Computed values

According to DFT (r2SCAN), the (100) surface of HfCoSi3 in Cmmm (7.6 Å film) has a specific surface energy of 1.93 J m⁻².

According to hybrid DFT (HSE06), the (11-20) surface of RuTlF6 in R-3m (11.5 Å film) (remark: doubtful: it includes the strain energy of another functional's geometry) has a specific surface energy of 0.04 J m⁻².

According to DFT (r2SCAN), the (010) surface of MgCdS2 in Pmc21 (21.1 Å film) has a specific surface energy of 0.47 J m⁻².

At the hybrid DFT (HSE06) level, the (10$\bar{1}$1) surface of Ce$_2$N$_2$Se in P$\bar{3}$m1 (12.1 Å film) shows a specific surface energy of 1.25 J m⁻².

According to PET-OMat-S (machine-learned potential), the (10$\bar{1}$0) surface of Y$_3$Ni$_2$AuIn$_3$ intermetallic in P$\bar{6}$2m (19.5 Å film) has a specific surface energy of 1.16 J m⁻².

According to DFT (LDA), the (10$\bar{1}$0) surface of Ir$_7$Rh$_2$ intermetallic in P$\bar{3}$1m (8.1 Å film) (remark: doubtful: it includes the strain energy of another functional's geometry) has a specific surface energy of 3.31 J m⁻².

According to DFT-PBEsol, the (010) surface of SnGe$_4$C in Cm (7.6 Å film) has a specific surface energy of 0.80 J m⁻².

According to SevenNet-l3i5 (machine-learned potential), the (11$\bar{2}$0) surface of Ba$_2$AuO$_2$Br in R$\bar{3}$m (6.4 Å film) has a specific surface energy of 0.41 J m⁻².